crystal  symmetry  functional  result
Ni1 Pd1 Rh1 S4  Imma  DFT-r2SCAN  Ni-site Vzz -1.74 ×10²¹ V/m²; EFG asymmetry (Ni) 0.69; magnitude of e²qQ/h at the Ni site 6.80 MHz; highest pure quadrupole resonance frequency of nickel 3.66 MHz; Rh-site Vzz -3.11 ×10²¹ V/m²; EFG asymmetry (Rh) 0.01
V2WCo9  R3m  DFT-r2SCAN  saturation magnetization 0.42 T; P(EF) -82 %